- CoAg3Zn4 (space group P4/mmm): r²SCAN volume 14.5 Å3/atom
- Mo2Ta2S5Se3 (space group P3m1): HSE06+D3(BJ) average DOS within approximately ±0.4 eV of the Fermi level 0.302 states/eV per atom
- AgCa2TeO6 (space group P1), neutral tellurium-on-calcium antisite (site 1 of 2), relative to the pure elements, supercell of 30 atoms: HSE (remark: doubtful: it includes the strain energy of another functional's geometry) defect formation enthalpy ΔH_f 3.68 eV
- YPSe4 (space group P-1), freestanding sheet, layer number N = 1: HSE06+D3(BJ) ionization potential (IP) 6.62 eV
- PbSnGa2Mg8 (space group I4/mmm): r²SCAN heat of formation -0.16 eV atom⁻¹
- Hg2SnCs2Te4 (space group C2/m), (100) slab, 8.1 Å thick film: DFT-LDA surface energy 0.27 J/m²
- AlGa2Rh4Y (space group R-3m), neutral missing rhodium atom (11-fold site), 32-atom supercell: r²SCAN average DOS within approximately ±0.4 eV of the Fermi level 0.306 states/eV per atom
- AlInSc (space group P-6m2): r2SCAN+D3(BJ) average DOS within approximately ±0.2 eV of the Fermi level 0.381 states/eV per atom, average Fermi velocity 5.408 10⁵ m/s
- Pt3Mo7W2 (space group Pm), tungsten-site zirconium (site 2 of 2), 1 of 4 replaced: HSE average DOS within approximately ±0.4 eV of the Fermi level 0.642 states/eV per atom
- Mo2V (space group Cmcm): r2SCAN+SOC average DOS within approximately ±0.4 eV of the Fermi level 0.570 states/eV per atom
- SmRbSe2 (space group R-3m), (11-20) slab, 4.3 Å thick film: GGA-PBEsol surface energy 0.48 J/m²
- Zn3Mg2SSe4 (space group R3m): r²SCAN effective mass of electrons 0.18 m_0
- Ca4BaTe5 (space group C2/m), (100) slab, 13.1 Å thick film: PBEsol+D3 CBM depth below vacuum 3.29 eV
- GaFeV3Se8 (space group R3m): r2SCAN+rVV10 average DOS within approximately ±0.4 eV of the Fermi level 0.316 states/eV per atom, DOS spin polarization near E_F 7.92 %, maximum spin magnetic moment on a single atom 2.237 μ_B
- CdPb3S2Se2 (space group R3m): HSE calculated largest eigenvalue gap in the neighborhood of the Fermi level 1.040 eV, calculated HOMO-LUMO gap 1.040 eV
- Al2SrTe4, film, in (100) orientation,, ~12 Å thick, indexed on the ordered crystal's axes, outermost Te replaced by S: HSEsol calculated minimum direct band gap 2.757 eV
- Au2Ca2PSb (space group P3m1): GGA-PBEsol (remark: doubtful) average DOS within approximately ±0.4 eV of the Fermi level 0.243 states/eV per atom
- ReLiO3 (space group R3c), neutral rhenium-on-lithium antisite, relative to the pure elements, supercell of 40 atoms: HSE (remark: doubtful: it includes the strain energy of another functional's geometry) defect formation enthalpy ΔH_f 4.14 eV
- La2RhAs2 (space group P63/mmc), (11-20) surface, 8.5 Å film: r²SCAN mean nearest-neighbour distance 2.757 Å, film thickness (nucleus to nucleus) 6.758 Å, closest atom–atom distance 2.405 Å
- GeSb3 (space group R-3m): HSE volume 28.8 Å3/atom
- Mo3S3SeTe2 (space group Cm), neutral Te-on-S antisite (site 1 of 2), 36-atom cell, from the pure elements: HSE06+D3(BJ) (remark: doubtful: it includes the strain energy of another functional's geometry) defect formation enthalpy ΔH_f 0.88 eV
- Ta3TeI7 (space group P6_3mc): optB88-vdW directional harmonic mean hole mass ⟨1/m_h*⟩⁻¹ 4.710 m_0
- AgAlS2 (space group P3m1): GGA-PBEsol single-crystal elastic constant C44 24.21 GPa, Hill-averaged Poisson ratio 0.322, longitudinal sound speed in the polycrystalline material 5.426 km s⁻¹, aggregate shear-wave velocity V_S 2.779 km s⁻¹, θ_D from elastic constants 354.3 K
- Al3In2P4Sb (space group R3m): TASK calculated minimum direct band gap 1.789 eV
- Hf6CN (space group P312): GGA-PBEsol volume 17.3 Å3/atom
- Al2ScSi2 (space group P-3m1), (0001) slab, 6.2 Å thick film: HSE12 (remark: doubtful: it includes the strain energy of another functional's geometry) surface energy 1.04 J/m²
- HfZn2O4 (space group C2/m): MS-B86bl directional harmonic mean hole mass ⟨1/m_h*⟩⁻¹ 1.795 m_0
- W3VN4 (space group Pmm2): PBEsol+DMFT largest long-lived d-shell local moment in the paramagnetic state 0.240 μ_B, largest instantaneous d-shell magnetic moment 1.759 μ_B
- MoTa2CN2 (space group Pm): HSE12s calculated E_g 0.00 eV
- Ni6Ge2Si (space group P-62m), (10-10) slab, 5.6 Å thick film: HSE calculated E_g 0.00 eV
- AlRh2Ta, film, in (110) orientation,, thickness: approx. 10 Å: HISS average DOS within approximately ±0.2 eV of the Fermi level 0.470 states/eV per atom
- Sn2CoCe2La4 (space group Amm2): mBEEF average DOS within approximately ±0.4 eV of the Fermi level 1.426 states/eV per atom, DOS spin polarization near E_F 37.58 %, maximum spin magnetic moment on a single atom 1.166 μ_B